Calculated properties

Q: What does transition-state theory on rev-vdW-DF2//r2SCAN+rVV10 give for the reaction RuCpEt(CO)2 → C9H9O2Ru* + H* (by C-H scission; RuCpEt(CO)2 = dicarbonyl(cyclopentadienyl)(ethyl)ruthenium) at a full inhibitor layer of (dimethylamino)trimethylsilane (bound by SiMe3(NMe2) → SiC5H14N* + ½ H2; 1.9 per nm²) on bare Ru(0001) (1.57 nm² cell, gas at 10 Pa) (remark: not checked against measurements; an unconfirmed saddle; assumes that the H is carried off; the inhibitors move aside, over an unknown barrier; with estimated vibrations)?
A: The log10(net TOF / s⁻¹) at 150 °C, without competing reactions is -8.0, the log10(net TOF / s⁻¹) at 250 °C, without competing reactions is -7.1 and the log10(net TOF / s⁻¹) at 350 °C, without competing reactions is -6.4.

Task: estimate the transition-state theory on HSE06-D3(BJ)//r2SCAN+rVV10 result for the reaction [C6H4N3]* + Ru(EtCp)2 → EtCp* + [C6H4N3]Ru(EtCp) (Ru(EtCp)2 = bis(ethylcyclopentadienyl)ruthenium) at a full inhibitor layer of benzotriazole (bound by benzotriazole + OH* → C6H4N3* + H2O; 2.1 per nm²) on amorphous SiO2 surface with an OH density of 4.1 nm⁻² (lateral cell area 1.45 nm², under 10 Pa of gas) (remark: not checked against measurements; a higher saddle may lie on the way; from a constrained structure, not a true saddle; one patch of a glass that a learned potential made; the slab has a lower form; with estimated vibrations).
Answer: log10(net TOF / s⁻¹) at 150 °C, without competing reactions -48.0, log10(net TOF / s⁻¹) at 250 °C, without competing reactions -39.5 and log10(net TOF / s⁻¹) at 350 °C, without competing reactions -33.7

Q: What does transition-state theory on rev-vdW-DF2//r2SCAN+rVV10 give for the reaction Ru(dmbd)(CO)3 → Ru(dmbd)(CO)2* + CO* (Ru(dmbd)(CO)3 = tricarbonyl(2,3-dimethylbutadiene)ruthenium) on clean W(110) (lateral cell area 1.13 nm², under 10 Pa of gas) (remark: this method missed its lab check on sticking probabilities; the product can fall back, so it assumes a further step that takes 1 s)?
A: The log10(net TOF / s⁻¹) at 150 °C, without competing reactions is -1.2, the log10(net TOF / s⁻¹) at 250 °C, without competing reactions is -0.8, the log10(net TOF / s⁻¹) at 350 °C, without competing reactions is -0.4 and the log10(net TOF / s⁻¹) at 450 °C, without competing reactions is -0.2.

Task: estimate the transition-state theory on rev-vdW-DF2//r2SCAN+rVV10 result for the reaction N-H* + Hf(NMe2)4 → N-Hf(NMe2)3* + HNMe2 (Hf(NMe2)4 = tetrakis(dimethylamido)hafnium) at a full inhibitor layer of bis(dimethylamino)dimethylsilane (bound by SiMe2(NMe2)2 + H* → SiC4H12N* + C2H7N; 2.0 per nm²), less one molecule per cell, on β-Si3N4(0001) with 6.0 OH and 6.0 NH per nm² (1.50 nm² cell, gas at 10 Pa) (remark: not checked against measurements; an unconfirmed saddle; other bonds change too; the slab has a lower form; with estimated vibrations).
Answer: log10(net TOF / s⁻¹) at 150 °C, without competing reactions -15.0, log10(net TOF / s⁻¹) at 250 °C, without competing reactions -12.7 and log10(net TOF / s⁻¹) at 350 °C, without competing reactions -11.1